First-principles data

orthorhombic MgZnSiS₄ (No. 74) by HSE06 hybrid DFT (remark: doubtful: it includes the strain energy of another functional's geometry) → mixing enthalpy with respect to Fd-3m Mg₂SiS₄ and Fd-3m Zn₂SiS₄ 1.918 meV/atom